crystal	space group	theory	result
tetragonal RbIr$_{2}$As$_{2}$	I4/mmm, tetragonal	DFT-r2SCAN	λ⟨ω²⟩ (r2SCAN) 78 meV²; logarithmic average phonon frequency ω$_{log}$ 13.2 meV
trigonal ScBe$_{2}$P$_{2}$	P$\bar{3}$m1, trigonal	DFT-r2SCAN	λ⟨ω²⟩ (r2SCAN) 444 meV²; logarithmic average phonon frequency ω$_{log}$ 29.9 meV
cubic perovskite BaNbO3	Pm-3m	DFT-r2SCAN	λ⟨ω²⟩ (r2SCAN) 474 meV²; logarithmic average phonon frequency ω$_{log}$ 38.1 meV
orthorhombic Rh$_{4}$InAs$_{3}$	Imm2, orthorhombic	DFT-r2SCAN	λ⟨ω²⟩ (r2SCAN) 78 meV²; α²F-weighted log-average phonon energy from r2SCAN 12.0 meV